At the GGA-PBEsol level, the band of the Si-N stretch of NH bonded to Hf and two Si (one mode per cell) at the reacting site after the step N-H* + Hf(NMe2)4 → N-Hf(NMe2)3* + HNMe2 on amorphous Si3N4 with 4.3 NH2 and 4.3 NH per nm² (1.2 nm² cell) (remark: one small patch, and a learned potential made the glass; the product may have lower forms) shows an average length of the stretching bonds of 1.776 Å.
According to r2SCAN+rVV10, a Cl atom (in Cl3Si; bonded to Si; one of 2 alike) of reacted SiCl4 (split into Cl3Si (on Hf and O) and Cl (on Hf)) on fluorinated (001)-oriented m-HfO2 slab with 7.6 bridge-bonded F atoms per nm² (at a coverage of 0.95/nm²) (remark: one of several forms of this termination; the surface is metastable, as it has a lower form; other products may be lower) has a Cl-Si bond distance of 2.01 Å and a perpendicular height above the outermost heavy atom of the adsorbate-free substrate of 2.6 Å.
According to r2SCAN-D4//ωB97X-D3(BJ), the gas-phase dissociative electron attachment e⁻ + La(vinyl)3 → La(vinyl)2⁻ + C2H3 (remark: not checked against measurements) has a minimum energy thermochemically required for the reaction at 0 K of 2.48 eV.
According to harmonic transition-state theory on RPBE//rev-vdW-DF2, the decomposition of SiH3Cl* to SiH2Cl* + H* over Co/Si-terminated CoSi(100) in the presence of coadsorbed CO (3.4 nm⁻²) (in-plane cell area 1.17 nm²) has a log10 of the reverse reaction rate per site in s⁻¹ at unit coverages and 300 °C of 10.4 and a log10 γ (reaction probability per gas-phase collision with the surface, no blocking by the layer, 300 °C) of -0.1.
According to HSE06 on r2SCAN geometries, a Zn atom (with a share of the trapped electrons; neighbours O at 1.85 and 2.36 Å; nearest metal Ga at 2.39 Å; 1.89 Å from the defect) at an O vacancy (charge 0; the missing O was bonded to 2 Ga and 1 Zn; nearest metals Ga at 1.7 Å, Zn at 1.9 Å, Ga at 2.9 Å, Ga at 3.0 Å and Ga at 3.6 Å) in amorphous GaZnO_x (Ga/Zn = 1/1) (remark: such values missed their lab check; a learned potential made the glass; includes a lasting rearrangement of the glass) has a ⁶⁷Zn quadrupole coupling constant (C_Q) of -56.1 MHz and a quadrupolar asymmetry of 0.33.
At the r²SCAN level, an O atom (bonded to 1 In and 2 Ga at 1.86 to 2.11 Å) in a-InGaZnO (In:Ga:Zn = 2:3:1) (undefected host, quenched structure no. 3) (remark: such values missed their lab check; a learned potential made the glass) shows a nuclear quadrupole coupling constant C_Q of ¹⁷O of 5.93 MHz and a quadrupolar asymmetry of 0.62.
According to BEEF-vdW on rev-vdW-DF2 geometries, an ordered monolayer of the carboxylic acid C19H38O2 (R-COOH → RCOO* + H*, R = octadecyl, H* on a surface anion) on clean rutile SnO2 (110) surface (remark: not checked against measurements; sensitive to the slab's thickness; a small difference, which magnifies errors) has a grafting energy per additional molecule between grafting densities of 2.33 and 3.11 nm⁻² (negative = favourable) of -2.3 eV.
According to LAK on r2SCAN geometries, an O atom (bonded to 1 In, 1 Ga and 1 Zn; 2.67 Å from the defect) at interstitial H (charge +1; as a hydroxyl; nearest metals In at 2.5 Å, Zn at 2.5 Å, In at 2.6 Å, In at 2.8 Å and In at 3.0 Å) in a-InGaZnO (In:Ga:Zn = 4:1:1) (remark: such values missed their lab check; a learned potential made the glass) has a nuclear quadrupole coupling constant C_Q of ¹⁷O of 4.33 MHz.
At the RPBE on r2SCAN geometries level, Ge migration by the vacancy mechanism in RuAl in Pm-3m (starting from Ge on Ru's site and a vacancy of Ru, whose lowest pair has Ge moved to Al's site) (remark: not checked against measurements; the host rearranges differently round the pair and the lone vacancy) shows an impurity–vacancy binding energy (positive if attractive) of 0.55 eV.
At the optB88-vdW//rev-vdW-DF2 level, CHOH* on Ru(0001) bearing 1.9 pre-adsorbed 1,3-cyclohexadiene (chd) molecules per nm² (1.59 nm² cell, chd: 1,3-cyclohexadiene) (remark: the same calculation in rev-vdW-DF2 missed its lab check on clean surfaces; an adsorbed state may be short-lived; the clean surface's cell may differ in width) shows a shift in adsorption energy vs. the clean surface (positive if weaker) of 0.08 eV.
At the r2SCAN-D4//ωB97X-D3(BJ) level, the gas-phase dissociation Pt(CO)3(CNMe) → Pt(CO)3 + CNMe (CNMe: methyl isocyanide) (remark: not checked against measurements) shows a 0 K bond dissociation energy of 1.01 eV.
According to HSE06 on r2SCAN geometries, a Ga atom (bonded to 4 O; 3.29 Å from the defect) at interstitial H (charge -1; as H on metal; nearest metals Ga at 1.6 Å, Zn at 1.8 Å, Ga at 3.1 Å, In at 3.2 Å and Ga at 3.3 Å) in a-InGaZnO (In:Ga:Zn = 1:3:2) (remark: such values missed their lab check; a learned potential made the glass; usually not the lowest form at this charge) has a ⁷¹Ga quadrupole coupling constant (C_Q) of 13.0 MHz.
At the transition-state theory on RPBE with r2SCAN+rVV10's prefactor level, a single Cu adatom on Zn(0001) (remark: the same calculation in r2SCAN+rVV10 missed its lab check on barriers; only a scale, as the barrier is under 3 kT) shows a hop frequency per pathway in the easiest direction at 25 °C of 2.2e+11 s⁻¹, a hop frequency per pathway in the easiest direction at 100 °C of 3.5e+11 s⁻¹, a hop frequency per pathway in the easiest direction at 250 °C of 6e+11 s⁻¹ and a hop frequency per pathway in the easiest direction at 400 °C of 8e+11 s⁻¹.
According to HSE, Sb on B's site in cubic BAs in F-43m (in its lowest form at each charge) (remark: not checked against measurements) has a ΔE^f (q = +2, E_F = E_v, hydrostatic, ΔV/V_0 = -1.5%) of 348 meV, a ΔE^f (q = +2, E_F = E_v, hydrostatic, ΔV/V_0 = +1.5%) of -338 meV, a change in defect formation energy at -2% biaxial strain in the (001) plane, most favorable orientation, charge state +2, Fermi level at the VBM of 928 meV, a change in defect formation energy at +2% biaxial strain in the (001) plane, most favorable orientation, charge state +2, Fermi level at the VBM of -296 meV, an E_form(ε = -1%) − E_form(ε = 0), uniaxial σ ∥ [110], q = +2, E_F = E_V, lowest-energy orientation of 312 meV and an E_form(ε = +1%) − E_form(ε = 0), uniaxial σ ∥ [110], q = +2, E_F = E_V, lowest-energy orientation of -75 meV.
According to HSE, Si on Ga's site next to interstitial N in wurtzite GaN in P63mc (charge +1, spin 1/2, about Cs symmetry, nucleus: Ga with 4 N at 1.93 to 1.95 Å, 4.55 Å from the atom with the most spin, mean of 2 alike) has an e²qQ/h for ⁶⁹Ga of -5.58 MHz, a η_EFG of 0.49, a Voronoi spin population of the atom of 0.002 electrons and a p-projected spin magnetization within the atom's PAW sphere of 0.002 electrons.
At the r²SCAN level, an O atom (bonded to 3 In; 3.20 Å from the defect) at an O vacancy (charge +2; the missing O was bonded to 3 In; nearest metals In at 2.3 Å, In at 2.4 Å, In at 3.3 Å, In at 3.4 Å and In at 4.0 Å) in amorphous form of In2O3 (remark: such values missed their lab check; a learned potential made the glass; includes a lasting rearrangement of the glass) shows a nuclear quadrupole coupling constant C_Q of ¹⁷O of 4.87 MHz and a quadrupolar asymmetry of 0.60.
At the r2SCAN on r2SCAN+rVV10 geometries level, a surface Ga atom (bonded to 3 O, and to N of the adsorbate; 0.1 Å below the adsorbate-free surface's top heavy atom) beside the adsorbed product of the step NH3 → NH2* + H* (NH3 dissociates at a bond to H) on bare (010) face of beta-Ga2O3 (at a coverage of 0.73/nm²) (remark: the surface is metastable, as it has a lower form; the product may have lower forms) shows a Bader charge on Ga in the ground state of 1.86 e and a Bader atomic charge q(Ga) in the core-hole final state, hole charge counted of 2.24 e.
According to LAK on r2SCAN geometries, an O atom (bonded to 4 Zn; 2.84 Å from the defect) at an O vacancy (charge +2; the missing O was bonded to 1 In and 3 Zn; nearest metals Zn at 2.4 Å, Zn at 2.5 Å, Zn at 2.7 Å, Zn at 3.1 Å and In at 3.1 Å) in amorphous InZnO_x (In/Zn = 1/5) (remark: such values missed their lab check; a learned potential made the glass; includes a lasting rearrangement of the glass) has a nuclear quadrupole coupling constant C_Q of ¹⁷O of -2.55 MHz.
According to HSE, lanthanum replacing hafnium complexed with tungsten replacing hafnium (La_Hf–W_Hf) in ordered Hf0.5Zr0.5O2 in Pc, monoclinic (polar orthorhombic phase, Hf and Zr in alternate (001) planes, charge -1, spin 1, about C1 symmetry, nucleus: O with 1 W at 2.07 Å, 1 Hf at 2.14 Å and 1 Zr at 2.15 Å, 2.07 Å from the atom with the most spin) (remark: the sign means little, as η is near 1) has a ¹⁷O C_Q of 2.74 MHz and a η_EFG of 0.92.
According to transition-state theory on HSE06-D3(BJ)//r2SCAN+rVV10, the etch step (*Si)2(*SiH)SiH + HCl(g) → (*Si)2SiHCl + *SiH2 (HCl breaking the Si-Si dimer bond; doped with P; P in place of a subsurface Si, two bonds from the site) on Si(100)-(2×1), with one H on each dimer atom (1.18 nm² cell) (remark: r2SCAN+rVV10 missed its lab check on barriers; a state is metallic, and so sensitive to the k-mesh; for very heavy doping, and the dopant's effect is uncertain by about 0.1 eV; its electronic state is in doubt) has a log10 of the rate constant in s⁻¹ for reaction from the adsorbed state at 25 °C of -9.4 and a log10 of the rate constant in s⁻¹ for reaction from the adsorbed state at 250 °C of 0.1.
At the PBE0-D3(BJ)//ωB97X-D3(BJ) level, the gas-phase proton-transfer reaction Rh(CH2CHCH2)3 + CH3SH → Rh(CH2CHCH2)2(CH3S) + CH3CHCH2 (remark: the same calculation in ωB97M-V missed its lab check on transition metals' reaction enthalpies) shows a Δ_rH(298 K) of -20.0 kJ mol⁻¹.
At the rev-vdW-DF2 level, the reaction Ni(EtCp)2(g) + 2 CH3OH(g) → Ni(s) + 2 HCHO(g) + 7 C2H2(g) + 4 H2(g) (remark: this method missed its lab check, putting depositions too far uphill) shows an electronic energy change of the reaction, ΔE of 18.73 eV, a ΔG_rxn (200 °C, each gas at 1 bar) of 10.02 eV, a ΔG_rxn (300 °C, each gas at 1 bar) of 8.54 eV and a ΔG_rxn (400 °C, each gas at 1 bar) of 7.04 eV.
According to r2SCAN with HSE06 band edges, the tungsten interstitial (W_i) in magnesium aluminum oxide spinel in Fd-3m, cubic (remark: a lower state may be missing; an unsure finite-size correction; such peaks were too low in GaN) has a free-to-bound emission peak (radiative electron capture, initial q = +4) of 3.32 eV.
At the DD-RSH-CAM level, platinum replacing indium (Pt_In) in ordered In0.75Al0.25As in P-43m, cubic (alloy with ordered site occupancies) shows a minimum Pt–As interatomic distance in charge state +1 of 2.42 Å, a Pt displacement from the ideal lattice site, charge state +1 of 0.10 Å, a minimum Pt–As interatomic distance in charge state 0 of 2.42 Å, a Pt displacement from the ideal lattice site, charge state 0 of 0.23 Å, a minimum Pt–As interatomic distance in charge state -1 of 2.45 Å and a Pt displacement from the ideal lattice site, charge state -1 of 0.01 Å.
At the ωB97M-V/SMD//B3LYP-D4 level, the aqueous cleavage of the Ge-O bond of Ge(GeH3)2(OH)-OGeH3 (a cluster model of germanium's native oxide) by H2O2 (keeping its O-O bond) (explicit solvation by 3 further H2O, 1 mol dm⁻³ etchant, by an associative mechanism) (remark: this method missed its lab check) shows a gas-phase electronic term ΔE‡_gas of the Gibbs energy of activation at 25 °C of -27.3 kJ mol⁻¹, a contribution of implicit solvation to the free energy of activation at 25 °C of 66.1 kJ mol⁻¹, a vibrational zero-point term in the activation Gibbs energy at T = 25 °C of -8.3 kJ mol⁻¹, a thermal enthalpy term ΔH‡_therm of the Gibbs energy of activation at 25 °C of -3.6 kJ mol⁻¹ and a −TΔS contribution to ΔG‡ at 25 °C of 63.7 kJ mol⁻¹.
At the r²SCAN level, an O atom (bonded to 2 In and 1 Ga; 3.74 Å from the defect) at an O vacancy (charge +2; the missing O was bonded to 1 In and 2 Ga; nearest metals Ga at 2.1 Å, In at 2.1 Å, Ga at 2.6 Å, Ga at 3.0 Å and In at 3.5 Å) in a-InGaZnO (In:Ga:Zn = 1:4:1) (remark: not checked against measurements; a learned potential made the glass; without the cell's charged background, about 0.2 eV higher per unit of positive charge; with the core hole its sign may differ) shows an initial-state O 1s core-level shift (CLS) from the mean O binding energy in the defect-free film of 0.44 eV and an initial-state contribution to the O 1s binding energy shift, referenced to the same atom with no defect present of 0.42 eV.
At the rev-vdW-DF2//r2SCAN+rVV10 level, the reaction Cd* + F* + HI(g) → CdI* + HF(g) at a top Cd atom (originally bonded to 7 F) on CdF2(111) surface (surface area of 1.50 nm² per cell) (remark: not checked against measurements) shows a ΔE of ligand uptake of -1.18 eV.
According to HSE06 on r2SCAN+rVV10 geometries, o-ZrO2 (Pca2₁, polar) with 3.12% of O sites vacant and uncompensated (clamping: polar-phase (111) plane at +2% biaxial strain, orientation: lowest in energy for this phase, cell: Zr32O62) (remark: not checked against measurements) has a calculated E_g (counting any defect levels) of 2.13 eV.
At the r2SCAN on r2SCAN+rVV10 geometries level, the reaction B-N + HBr → B-Br + H-N of one molecule with one B-N bond in sp²-bonded a-BN (averaged over 3 representative bonds) (remark: the same calculation in r2SCAN+rVV10 missed its lab check on reaction energies; the glass is a bond-switching model; many such bonds gave no path; at some sites the attacked bond doesn't fully break) shows a reaction energy relative to the gas-phase molecule and the pristine glass (negative = exothermic) of 1.82 eV.
According to GGA-PBEsol, P substituting for Cu at the Σ5 (310)[001] symmetric tilt grain boundary in θ-CuAl2 (solute concentration per unit boundary area: 1.1 nm⁻²) (remark: not checked against measurements; may include another fault beside the boundary) has a lowest segregation energy relative to the same kind of site in bulk CuAl2 (negative if bound) of -0.33 eV.
According to PBEsol on r2SCAN+rVV10 geometries, BaTiO3 perovskite with 2 In on Ti sites and 1 oxygen vacancy per 8 f.u. (stress-free P1 cell, most stable ordering found, pseudocubic frame with a ≤ b ≤ c) (remark: this method missed its lab check) has an a-axis high-frequency permittivity ε_∞ of 5.33, an ε_∞ (E ∥ b) of 5.33 and an ε_∞ along c of 5.17.
At the LAK on r2SCAN geometries level, an In atom (with a share of the trapped electrons; neighbours O at 2.11, 2.12 and 2.14 Å; H at 2.25 Å; nearest metal In at 2.87 Å; 1.47 Å from the defect) at an O vacancy with one H 2.3 Å away (charge -1; as H on metal; the missing O was bonded to 3 In; the metals nearest to the vacant site are In at 1.5 Å, In at 1.9 Å, In at 2.3 Å, In at 3.1 Å and In at 3.5 Å) in a-InGaZnO (In:Ga:Zn = 10:1:1) (remark: such values missed their lab check, which had only other elements; a learned potential made the glass; it may ionize in a larger cell; metals trap two of the electrons, and in HSE06 such forms are almost never as stable as charge +1) shows a ¹¹⁵In quadrupole coupling C_Q (eQV_zz/h) of -179 MHz and a quadrupolar asymmetry of 0.39.